DFT results

Al4 Ga3 (No. 166), spin-orbit: if heavy by DFT (r2SCAN) -> logarithmic average phonon frequency ω_log in r2SCAN, including any spin-orbit correction 15.3 meV, clean-limit λL (r2SCAN, SOC-corrected where applicable) 26 nm, r2SCAN superconducting coherence length in the clean limit, including any spin-orbit correction 311 nm, relative spread of the superconducting gap over the Fermi surface (r2SCAN, with any SOC correction) 41 %, λ × mean-squared phonon energy from r2SCAN (SOC correction included, if any) 285 meV²
Al1 B2 Li2 (No. 166), spin-orbit: if heavy by DFT (r2SCAN) -> logarithmic average phonon frequency ω_log in r2SCAN, including any spin-orbit correction 28.0 meV, clean-limit λL (r2SCAN, SOC-corrected where applicable) 35 nm, r2SCAN superconducting coherence length in the clean limit, including any spin-orbit correction 81 nm, relative spread of the superconducting gap over the Fermi surface (r2SCAN, with any SOC correction) 211 %, λ × mean-squared phonon energy from r2SCAN (SOC correction included, if any) 1756 meV²